cyanospinel K2Cd(CN)4; vdW-DF2; isotropic shear modulus 2.39 GPa; isotropic Young's modulus 6.87 GPa; isotropic Poisson's ratio 0.434; elastic constant C11 21.7 GPa; elastic constant C12 15.2 GPa; elastic constant C13 15.2 GPa